Calculated properties

When ordered Ge0.25Si0.75O2 (Cmmm) (-1.5% uniaxial strain along [010]) is calculated with rigid-ion Morse (force field), the energy relative to the unstrained structure is 2.745 meV per atom and the uniaxial tensile stress (negative in compression) is -6.934 GPa.